First-principles data

Formula  System  Theory  Remark  Result
1H-WSe2 monolayer, free-standing, with one top-side Se point vacancy and one Zn atom  TS for passing through the sheet  r2SCAN+rVV10  -  structural deformation energy of the sheet 5.03 eV
single Sc atom on freestanding pristine monolayer 1H-WS2  TS for passing through the sheet  r2SCAN+rVV10  -  structural deformation energy of the sheet 8.75 eV
one K atom on a free-standing 1H-MoTe2 monolayer with a top-bottom Te vacancy pair at the closest possible separation  TS for passing through the sheet  r2SCAN+rVV10  the highest hop lies on one face, not in the crossing  structural deformation energy of the sheet 2.88 eV
one Sr atom on free-standing monolayer 1H-MoS2 with a vacancy of one Mo and three of its S neighbours (cut from the upper face)  at the transition state for passing through  r2SCAN+rVV10  -  structural deformation energy of the sheet 2.45 eV
isolated Bi atom on free-standing monolayer h-BN with a four-atom hole (one N and its 3 neighbours) passivated by one H on each of its 6 rim atoms  TS for passing through the sheet  r2SCAN+rVV10  -  structural deformation energy of the sheet 1.45 eV
Fe (single atom) / free-standing 1L h-BN with divacancy  TS for passing through the sheet  r2SCAN+rVV10  -  structural deformation energy of the sheet 0.97 eV
one Pd atom on defect-free freestanding single-layer 1T-ZrS2  TS for passing through the sheet  r2SCAN+rVV10  -  structural deformation energy of the sheet 2.38 eV
one Au atom on free-standing monolayer 1H-WSe2 with one Se vacancy in the upper face  at the transition state for passing through  r2SCAN+rVV10  -  structural deformation energy of the sheet 5.96 eV
one Ir atom on free-standing monolayer 1H-MoTe2 with O in place of one Te of the upper face  at the transition state for passing through  r2SCAN+rVV10  -  structural deformation energy of the sheet 1.96 eV
one K atom on a defect-free, freestanding hexagonal SiO2 bilayer  TS for passing through the sheet  r2SCAN+rVV10  -  structural deformation energy of the sheet 0.41 eV
one W atom on free-standing pristine monolayer h-BN  at the transition state for passing through  r2SCAN+rVV10  -  structural deformation energy of the sheet 12.26 eV
lone Na atom on a substrate-free h-BN monolayer having a single vacancy at an B site  TS for passing through the sheet  r2SCAN+rVV10  -  structural deformation energy of the sheet 1.16 eV
single Cs atom on S-deficient freestanding monolayer 1H-MoS2, two neighbouring S atoms removed from the top surface  TS for passing through the sheet  r2SCAN+rVV10  -  structural deformation energy of the sheet 8.34 eV
Y adatom on pristine freestanding monolayer h-BN  TS for passing through the sheet  r2SCAN+rVV10  -  structural deformation energy of the sheet 13.83 eV
one Mo atom on free-standing pristine monolayer 1H-MoSe2  at the transition state for passing through  r2SCAN+rVV10  -  structural deformation energy of the sheet 3.20 eV
Mn adatom on free-standing graphene with a H-passivated six-atom pore (one ring missing), one H on each of the 6 rim atoms  TS for passing through the sheet  r2SCAN+rVV10  -  structural deformation energy of the sheet 3.15 eV
Cu adatom on free-standing single-layer hexagonal BN with a four-atom vacancy (one N plus its three nearest neighbours) and 6 O-substituted rim atoms  TS for passing through the sheet  r2SCAN+rVV10  -  structural deformation energy of the sheet 0.02 eV
single Co atom on freestanding 1T-TiS2 monolayer with one S vacancy in the top S layer  TS for passing through the sheet  r2SCAN+rVV10  -  structural deformation energy of the sheet 0.78 eV
single Pd atom on suspended pristine single-layer 1H-MoS2, 4% biaxial tension applied  TS for passing through the sheet  r2SCAN+rVV10  -  structural deformation energy of the sheet 5.29 eV
1H-WS2 monolayer, free-standing, with one top-side S point vacancy and one Ni atom  TS for passing through the sheet  r2SCAN+rVV10  -  structural deformation energy of the sheet 3.52 eV
one Ni atom on defect-free freestanding single-layer 1T-HfS2  TS for passing through the sheet  r2SCAN+rVV10  -  structural deformation energy of the sheet 1.98 eV
Zn adatom on a free-standing 1T-TiS2 monolayer with a nearest-neighbour S divacancy across the layer, one vacancy in the top and one in the bottom face  TS for passing through the sheet  r2SCAN+rVV10  -  structural deformation energy of the sheet 0.31 eV
one Ar atom on free-standing graphene with a divacancy whose 4 rim atoms are replaced by N  at the saddle point for passage through the sheet  r2SCAN+rVV10  -  energy penalty for distortion of the host sheet 2.94 eV; total spin magnetic moment 0.00 μB
one Ne atom on free-standing monolayer 1H-WSe2 with two Se vacancies, one in each face and as close as they can be  at the saddle point for passage through the sheet  r2SCAN+rVV10  bonds of the sheet break open; new bonds form within the sheet  energy penalty for distortion of the host sheet 3.65 eV; total spin magnetic moment 0.00 μB